SrCrF6 (space group P312, #149) | HSE | directionally averaged hole effective mass (harmonic mean) 5.619 m₀ | maximum local spin moment 1.734 μB
paraelectric BaAl2O4, uniaxial strain ∥ [1-100]: +1.5%, transverse dimensions constant | PET-MAD-S 1.6+D3(BJ) (machine-learned potential) | lowest zone-center optical phonon frequency (negative if imaginary) 59.17 cm⁻¹
LaAlO3 (space group Imma, #74) | MS-PBEl | calculated band-gap energy 4.03 eV [measured: LaAlO3 (perovskite): band gap = 5.6 eV (d-state bandgap)]
YHfGe (space group P4/nmm) | HSE (remark: without LO-TO splitting) | highest optical phonon frequency at Γ 187 cm⁻¹
MgLa2HfO6 (space group C2/m, #12) | r2SCAN+D3(BJ)-ATM | static ε_r 31.1
Sn3Se4TeS (space group Cm, #8) | r2SCAN+rVV10+SOC | ΔH_f -0.40 eV/atom
Zn2C (space group P63/mmc) | LAK (remark: doubtful: it includes the strain energy of another functional's geometry) | ΔH_f 0.89 eV/atom
NiSnF6 (space group R-3, #148) | r²SCAN | calculated band-gap energy 3.08 eV
Li2GeSe3 (space group Imm2) | GGA-PBEsol | m_e* 0.33 m₀
HgPbSe2 (space group P-4m2), +2% biaxial strain in the (110) plane | DFT-LDA | average volume per atom 32.4 A^3/atom
ZrNi2Si2 (space group I4/mmm, #139), at 2.5 GPa | GGA-PBEsol (remark: without LO-TO splitting) | highest optical phonon frequency at Γ 513 cm⁻¹
FeB (space group Cmcm) | BEEF-vdW | lowest zone-center optical phonon frequency (negative if imaginary) 242.1 cm⁻¹
Ba2ZrTaO6 (space group Fm-3m, #225), fixed Ba2TiTaO6 cell | rMS-RPBEl | density of states within about 0.2 eV of the Fermi energy 0.182 states/eV per atom
AgYSn2 (space group P4/mmm, #123) | GGA-PBEsol | lowest zone-center optical phonon frequency (negative if imaginary) 66.89 cm⁻¹
Mg3Cd3Se2Te4 (space group P3m1, #156), ε_biax = +1% in the (0001) plane | HSE | calculated band-gap energy 1.78 eV
La2YFe2RuSi6 (space group C2/m) | GGA-PBEsol | density of states within about 0.4 eV of the Fermi energy 0.688 states/eV per atom | G_Hill 52.04 GPa | aggregate Young's modulus Y (VRH) 137.7 GPa | highest Gamma-point phonon wavenumber of the calculated cell 414.7 cm⁻¹ | mixing energy relative to La2YFe3Si6 and La2YRu3Si6 in the C2/m structure 0.473 meV/atom | polycrystalline Poisson's ratio ν (Hill average) 0.323